First-principles data

Within HSE06+rVV10 on r2SCAN+rVV10 geometries, one Ag atom on a free-standing 1H-WSe₂ sheet with an isolated W vacancy (remark: not checked against measurements; leaving the opening costs more) is found to have a trans-sheet penetration energy barrier measured from the deepest adsorption or binding site of 0.07 eV.